Calculated properties

MgP4 in P2_1/c, temperature: 300 by Boltzmann equation in PET-MAD, on a structure that the potential relaxed and DFT didn't → off-diagonal fraction κ_OD/κ_L at 300 K (phonon Boltzmann transport, MLFF) 2.30 %, proportion of heat-carrying phonon scattering due to 4-phonon interactions at 300 K (Peierls-Boltzmann equation, machine-learning force field) 6.4 %, MFP below which phonons contribute 50% of κ_lat at 300 K (ML potential, BTE) 40.4 nm, a-axis lattice thermal conductivity at 300 K (BTE, machine-learned potential) 6.85 W/mK, κ_ph,b (300 K, MLIP + BTE) 7.86 W/mK, c-axis lattice thermal conductivity at 300 K from the Boltzmann transport equation with a machine-learned potential 8.55 W/mK
GaB4N5 in P3, temperature: 300, grain: 20 by Boltzmann equation in PET-MAD, on a structure that the potential relaxed and DFT didn't → off-diagonal fraction κ_OD/κ_L at 300 K (phonon Boltzmann transport, MLFF) 8.97 %, proportion of heat-carrying phonon scattering due to 4-phonon interactions at 300 K (Peierls-Boltzmann equation, machine-learning force field) 4.1 %, MFP below which phonons contribute 50% of κ_lat at 300 K (ML potential, BTE) 55.5 nm, a-axis lattice thermal conductivity at 300 K (BTE, machine-learned potential) 30.00 W/mK, κ_ph,b (300 K, MLIP + BTE) 30.00 W/mK, c-axis lattice thermal conductivity at 300 K from the Boltzmann transport equation with a machine-learned potential 14.31 W/mK
Li3Pb2Lu3Te8 in R-3m by Meep, on r2SCAN+rVV10 with the gap of HSE06 → wire-grid polarizer extinction ratio at 248 nm 38.0 dB, TM transmittance of the wire-grid polarizer at 248 nm 43 %
Zr5BC4 in I4/m by r2SCAN meta-GGA → mean atomic volume 13.4 A^3/atom